Calculated properties

Q: What does r²SCAN+rVV10 shifted to the HSE06 gap give for C8H12Br2Se (C2/c)?
A: The n (λ = 589 nm, E at 19° to c) is 1.74, the refractive index for 589 nm light polarised parallel to the b-axis is 1.94 and the refractive index at 589 nm in a direction 13° from the a axis is 2.02.

Task: estimate the r²SCAN+U+rVV10 shifted to the HSE06 gap result for Rb3NaCr2Br9 (P-3m1).
Answer: refractive index for 589 nm light polarised normal to the c axis 1.95 and refractive index n in the crystallographic c direction at λ = 589 nm 1.82

Task: estimate the r²SCAN+rVV10 shifted to the HSE06 gap result for Na1 Pm1 Te2 (R-3m).
Answer: refractive index for 589 nm light polarised normal to the c axis 3.11 and refractive index n in the crystallographic c direction at λ = 589 nm 2.79

Q: What does r²SCAN shifted to the HSE06 gap give for Bi2 Eu1 I1 O4 (P4/mmm)?
A: The refractive index for 589 nm light polarised normal to the c axis is 2.50 and the refractive index n in the crystallographic c direction at λ = 589 nm is 2.38.

Task: estimate the r²SCAN+rVV10 shifted to the HSE06 gap result for C12H7CuF5N (P-1).
Answer: RI at 589 nm (vibration direction 28° from b) 1.57, refractive index at 589 nm in a direction 34° from the a axis 1.87 and n (λ = 589 nm, E at 15° to c) 1.98

Task: estimate the r²SCAN shifted to the HSE06 gap result for Ag5 S4 Sb1 (Immm).
Answer: refractive index along the a axis at 589 nm 4.06, refractive index for 589 nm light polarised parallel to the b-axis 3.82 and refractive index n in the crystallographic c direction at λ = 589 nm 3.85

Task: estimate the r²SCAN+rVV10 shifted to the HSE06 gap result for PrNdCl6 (P-6).
Answer: refractive index for 589 nm light polarised normal to the c axis 1.95 and refractive index n in the crystallographic c direction at λ = 589 nm 1.99

Q: What does r²SCAN+U+rVV10 shifted to the HSE06 gap give for Cl5 K2 Li1 Mn1 (Cmc21)?
A: The refractive index along the a axis at 589 nm is 1.68, the refractive index for 589 nm light polarised parallel to the b-axis is 1.68 and the refractive index n in the crystallographic c direction at λ = 589 nm is 1.69.

Task: estimate the r²SCAN+rVV10 shifted to the HSE06 gap result for C4H16N10O6S (P-1).
Answer: RI at 589 nm (vibration direction 3° from b) 1.50, refractive index at 589 nm in a direction 35° from the a axis 1.71 and n (λ = 589 nm, E at 27° to c) 1.74

Q: What does r²SCAN+rVV10 shifted to the HSE06 gap give for Na(H2S)(SeH) (C2/m)?
A: The n (λ = 589 nm, E at 11° to c) is 1.60, the refractive index for 589 nm light polarised parallel to the b-axis is 1.73 and the refractive index at 589 nm in a direction 32° from the a axis is 1.80.

Q: What does r²SCAN shifted to the HSE06 gap give for Rb2KCdF5 (Immm)?
A: The refractive index along the a axis at 589 nm is 1.45, the refractive index for 589 nm light polarised parallel to the b-axis is 1.44 and the refractive index n in the crystallographic c direction at λ = 589 nm is 1.45.

Task: estimate the r²SCAN shifted to the HSE06 gap result for Cs1 F6 K1 Pu1 (P-31c).
Answer: refractive index for 589 nm light polarised normal to the c axis 1.41 and refractive index n in the crystallographic c direction at λ = 589 nm 1.39

Task: estimate the r²SCAN shifted to the HSE06 gap result for Ba4 Bi1 O15 Sc1 Ti4 (Cmmm).
Answer: refractive index along the a axis at 589 nm 2.43, refractive index for 589 nm light polarised parallel to the b-axis 2.45 and refractive index n in the crystallographic c direction at λ = 589 nm 2.44

Q: What does r²SCAN+rVV10 shifted to the HSE06 gap give for Ba1 H2 O4 Sn2 (P21/m)?
A: The n(589 nm, E ⊥ ab) is 2.03, the refractive index along the a axis at 589 nm is 2.27 and the refractive index for 589 nm light polarised parallel to the b-axis is 2.34.

Q: What does r²SCAN shifted to the HSE06 gap give for B2 F1 Li6 O6 Rb1 (Pnma)?
A: The refractive index along the a axis at 589 nm is 1.56, the refractive index for 589 nm light polarised parallel to the b-axis is 1.51 and the refractive index n in the crystallographic c direction at λ = 589 nm is 1.54.

Task: estimate the r²SCAN shifted to the HSE06 gap result for Ba2 Cu2 O5 (Pna21).
Answer: refractive index along the a axis at 589 nm 2.60, refractive index for 589 nm light polarised parallel to the b-axis 1.99 and refractive index n in the crystallographic c direction at λ = 589 nm 2.50

Task: estimate the r²SCAN+rVV10 shifted to the HSE06 gap result for Ga2SnSe4 (Cccm).
Answer: refractive index along the a axis at 589 nm 3.39, refractive index for 589 nm light polarised parallel to the b-axis 3.59 and refractive index n in the crystallographic c direction at λ = 589 nm 3.88

Q: What does r²SCAN+rVV10 shifted to the HSE06 gap give for Ca1 I6 Sr2 (C2/m)?
A: The n (λ = 589 nm, E at 39° to c) is 1.93, the refractive index for 589 nm light polarised parallel to the b-axis is 1.94 and the refractive index at 589 nm in a direction 47° from the a axis is 1.94.

Task: estimate the r²SCAN shifted to the HSE06 gap result for Li3 Sc2 Se6 Y1 (C2/m).
Answer: n(589 nm, E ⊥ ab) 2.63, refractive index for 589 nm light polarised parallel to the b-axis 2.85 and refractive index along the a axis at 589 nm 2.85

Q: What does r²SCAN+U shifted to the HSE06 gap give for Ba3 Fe2 O21 Ta6 (C2/c)?
A: The refractive index at 589 nm in a direction 28° from the a axis is 2.13, the refractive index for 589 nm light polarised parallel to the b-axis is 2.15 and the n (λ = 589 nm, E at 28° to c) is 2.15.

Task: estimate the r²SCAN+rVV10 shifted to the HSE06 gap result for Cl8 Pd1 Zn2 (C2/m).
Answer: refractive index at 589 nm in a direction 29° from the a axis 2.95, refractive index for 589 nm light polarised parallel to the b-axis 3.63 and n (λ = 589 nm, E at 30° to c) 4.21

Task: estimate the r²SCAN+U shifted to the HSE06 gap result for Ac2 Co1 Cu1 O6 (C2/m).
Answer: n(589 nm, E ⊥ ab) 4.16, refractive index for 589 nm light polarised parallel to the b-axis 4.28 and refractive index along the a axis at 589 nm 5.80

Q: What does r²SCAN shifted to the HSE06 gap+SOC give for Ge1 Pb4 S4 Te1 (R3m)?
A: The refractive index for 589 nm light polarised normal to the c axis is 4.83 and the refractive index n in the crystallographic c direction at λ = 589 nm is 5.08.

Q: What does r²SCAN shifted to the HSE06 gap give for Cu2 Hf1 Se1 Te2 (C2/m)?
A: The refractive index at 589 nm in a direction 26° from the a axis is 3.61, the refractive index for 589 nm light polarised parallel to the b-axis is 3.75 and the n (λ = 589 nm, E at 17° to c) is 4.08.